Crystal  Symmetry  Case  Functional  Remark  Result
cubic ordered Cs0.25Rb0.75H  Pm-3m  -  PBE+D3  -  harmonic mean of the directional hole effective masses 0.798 m_e; Voigt–Reuss–Hill shear modulus 7.62 GPa; VRH-averaged elastic modulus E 18.28 GPa; maximum phonon frequency at Γ (simulation cell) 583.8 cm^-1; alloy formation enthalpy from the Fm-3m parent compounds RbH and CsH 9.629 meV per atom
4H-cadmium(II) iodide  -  -  r2SCAN+D3(BJ)  -  harmonic mean of the directional hole effective masses 0.744 m_e
rhombohedral ordered In0.5Al0.5ScO3  R3  -  DFT (PBE)  -  harmonic mean of the directional hole effective masses 1.740 m_e
rhombohedral scandium(III) chloride (ScCl3)  R-3  free-standing 2D crystal, 1 ML  DFT (LDA)  doubtful  harmonic mean of the directional hole effective masses 0.815 m_e
K4Mg4SbAs3  I4mm  -  DFT (PBEsol)  doubtful  harmonic mean of the directional hole effective masses 0.591 m_e
monoclinic ordered Al0.4In0.4Ga0.2P0.6As0.4  Pm  -  DFT (LDA)  -  harmonic mean of the directional hole effective masses 0.213 m_e
cubic ordered VCoSn0.25Si0.75  P-43m  -  mBJ  -  harmonic mean of the directional hole effective masses 1.665 m_e
monoclinic ordered Al0.125In0.125Ga0.75P0.25As0.75  Cm  -  DFT (LDA)  -  harmonic mean of the directional hole effective masses 0.119 m_e; alloy formation enthalpy from the Pm parent compounds InGa3PAs3 and AlGa3PAs3 1.101 meV per atom